DFT results

HSE06 gives the F–Be complex (FC–BeSi) in 4H-silicon carbide (P6_3mc) (4H polytype, charge 0, spin 1/2, on the hexagonal site of Si and the quasi-cubic site of C, about C1 symmetry, nucleus: Si with 4 C at 1.87 to 1.89 Å, 2.92 Å from the atom with the most spin) (remark: this charge is never the stable one) a local spin population from Voronoi analysis of 0.027 electrons, a s-projected spin magnetization within the atom's PAW sphere of 0.005 electrons, an atomic p spin population ρ_p (PAW sphere) of 0.004 electrons and a d-orbital spin population in the atom's PAW sphere of 0.006 electrons.

HSE06 predicts that the Y–Ta complex (YHf–TaHf) in ferroelectric orthorhombic hafnium dioxide (charge +1, spin 1/2, about C1 symmetry, nucleus: Ta with 7 O at 1.92 to 2.25 Å, part of the defect, 4.84 Å from the atom with the most spin) (remark: the electron may be partly the host's own) has a local spin population from Voronoi analysis of 0.000 electrons.